DFT results

4H-silicon carbide (No. 186), N–Ti complex (N_C–Ti_Si), in its lowest form at each charge by DFT-r2SCAN (remark: not checked against measurements) -> relaxation volume (charge 0) 3.9 Å³, slope of the formation energy with tensile biaxial strain in the (001) plane (charge 0) -172 meV/%, slope of the formation energy with tensile strain under uniaxial stress along [100] (charge 0, minimum over orientations) -76 meV/%, slope of the formation energy with tensile strain under uniaxial stress along [100] (charge 0, maximum over orientations) -54 meV/%